Computed values

monatomic F adsorbate on a slab of Co(0001) with H filling every fcc hollow, adsorbate surface density 1.19 × 10¹⁸ m⁻² / vdW-DF2 (remark: at best metastable, as a reacted form is lower in r2SCAN+rVV10) / shortest bond from adsorbate F to surface Co: 2.14 Å